First-principles data

| compound | symmetry | case | functional | mean binding energy Eb of the Li atoms [eV] | average voltage for full Li extraction [V] | volume change upon lithium uptake relative to the lithium-free structure [%] | energy above the convex hull of competing phases for the host emptied of all lithium [meV atom⁻¹] | calculated band gap after complete Li removal [eV] | specific energy as a positive electrode material in lithium cells [Wh/kg] |
|---|---|---|---|---|---|---|---|---|---|
| orthorhombic LiCoPO4 (lithium cobalt(II) phosphate) | Pnma, #62 | element: Li | DFT-HSE06 | 4.41 | 4.41 | 4.6 | 69 | 3.01 | 735 |